Computed values

a-Si₃N₄ slab terminated by NH₂ (4.3 nm⁻²) and NH (4.3 nm⁻²), reaction [C2H3O2]* + Ru(dmbd)(CO)3 → [C2H3O2]Ru(dmbd)(CO)2* + CO (Ru(dmbd)(CO)3 = tricarbonyl(2,3-dimethylbutadiene)ruthenium) at a full inhibitor layer of acetic acid (bound by AcOH + NH2* → C2H3O2* + NH3; 4.3 per nm²), 10 Pa gas pressure, 1.16 nm² cell by transition-state theory on ωB97M-V//r2SCAN+rVV10 (remark: not checked against measurements; a spectator ligand has slipped on or left its metal; from a constrained structure, not a true saddle; its edge-sharing tetrahedra may be unusually reactive; one patch of a glass that a learned potential made; the slab has a lower form; the true top may be higher; with estimated vibrations) → log₁₀ of the net reaction rate per surface site (s⁻¹) at 150 °C, side reactions ignored -17.1, log₁₀ of the net reaction rate per surface site (s⁻¹) at 250 °C, side reactions ignored -14.5, log₁₀ of the net reaction rate per surface site (s⁻¹) at 350 °C, side reactions ignored -12.8
amorphous SiO2 with 4.1 OH per nm², reaction Hthd → thd* + H* (by O-H scission, opening one of the surface's Si-O bonds; Hthd = 2,2,6,6-tetramethyl-3,5-heptanedione (enol)), 1.45 nm² cell, gas at 10 Pa by transition-state theory on rev-vdW-DF2//r2SCAN+rVV10 (remark: this method missed its lab check on sticking probabilities; one patch of a glass that a learned potential made; the product can fall back, so it assumes a further step that takes 1 s; the slab has a lower form; with estimated vibrations) → log₁₀ of the net reaction rate per surface site (s⁻¹) at 150 °C, side reactions ignored -11.0, log₁₀ of the net reaction rate per surface site (s⁻¹) at 250 °C, side reactions ignored -11.9, log₁₀ of the net reaction rate per surface site (s⁻¹) at 350 °C, side reactions ignored -12.5, log₁₀ of the net reaction rate per surface site (s⁻¹) at 450 °C, side reactions ignored -12.9
bare (0001) face of ruthenium, reaction RuO4 → RuO3* + O* at a full inhibitor layer of hexafluoroacetylacetone (enol) (bound by Hhfac → C5HO2F6* + ½ H2; 2.5 per nm²), 10 Pa gas pressure, 1.57 nm² cell by transition-state theory on r2SCAN+rVV10 (remark: not checked against measurements; from a constrained structure, not a true saddle; other bonds change too; the rate leaves out the wait in a deeper state, so may be far too fast; the top may be a constrained point on the way into the layer; with estimated vibrations) → log₁₀ of the net reaction rate per surface site (s⁻¹) at 150 °C, side reactions ignored -3.1, log₁₀ of the net reaction rate per surface site (s⁻¹) at 250 °C, side reactions ignored -2.4, log₁₀ of the net reaction rate per surface site (s⁻¹) at 350 °C, side reactions ignored -1.9
amorphous HfO₂ with 6.7 OH/nm², reaction O-[C4H12NSi]* + Hf(NMe2)4 → O-Hf(NMe2)3* + [C4H12NSi]NMe2 (Hf(NMe2)4 = tetrakis(dimethylamido)hafnium) at a full inhibitor layer of bis(dimethylamino)dimethylsilane (bound by SiMe2(NMe2)2 + H* → SiC4H12N* + C2H7N; 1.7 per nm²), less one molecule per cell,, 10 Pa gas pressure, 1.19 nm² cell by transition-state theory on rev-vdW-DF2//r2SCAN+rVV10 (remark: not checked against measurements; from a constrained structure, not a true saddle; one patch of a glass that a learned potential made; other bonds change too; the separated products may be too high; with estimated vibrations) → log₁₀ of the net reaction rate per surface site (s⁻¹) at 150 °C, side reactions ignored -9.5, log₁₀ of the net reaction rate per surface site (s⁻¹) at 250 °C, side reactions ignored -9.1, log₁₀ of the net reaction rate per surface site (s⁻¹) at 350 °C, side reactions ignored -8.9
amorphous Al₂O₃ with 7.2 OH/nm², reaction O-H* + SiHCl3 → O-SiCl3* + H2, 10 Pa gas pressure, 1.11 nm² cell by transition-state theory on optB88-vdW//r2SCAN+rVV10 (remark: r2SCAN+rVV10 missed its lab check on sticking probabilities; a higher saddle may lie on the way; includes a surface proton's move; one patch of a glass that a learned potential made; other bonds change too; the slab has a lower form; with estimated vibrations) → log₁₀ of the net reaction rate per surface site (s⁻¹) at 150 °C, side reactions ignored 3.1, log₁₀ of the net reaction rate per surface site (s⁻¹) at 250 °C, side reactions ignored 2.4, log₁₀ of the net reaction rate per surface site (s⁻¹) at 350 °C, side reactions ignored 2.0, log₁₀ of the net reaction rate per surface site (s⁻¹) at 450 °C, side reactions ignored 1.6
bare (110) face of tungsten, reaction Hf(NMe2)4 → Hf(NMe2)3* + NMe2* (Hf(NMe2)4 = tetrakis(dimethylamido)hafnium) at a full inhibitor layer of pyrrole (bound by pyrrole → C4H4N* + ½ H2; 4.7 per nm²), less one molecule per cell,, 10 Pa gas pressure, 1.48 nm² cell by transition-state theory on r2SCAN+rVV10 (remark: not checked against measurements; the product can fall back, so it assumes a further step that takes 1 s; with estimated vibrations) → log₁₀ of the net reaction rate per surface site (s⁻¹) at 150 °C, side reactions ignored -19.5, log₁₀ of the net reaction rate per surface site (s⁻¹) at 250 °C, side reactions ignored -19.6, log₁₀ of the net reaction rate per surface site (s⁻¹) at 350 °C, side reactions ignored -19.6